VBr3 (space group R-3)
functional: r2SCAN+rVV10
V/N: 27.3 Å^3/atom